Calculated properties

PBEsol predicts that Cr segregated at the Σ5 (210)[001] symmetric tilt grain boundary in fcc Cu (solute coverage of one atom per 0.86 nm²) (remark: the same calculation in r2SCAN missed its lab check) has a segregation energy at the most stable site, relative to a substitutional site in bulk Cu (negative = favorable segregation) of -0.21 eV.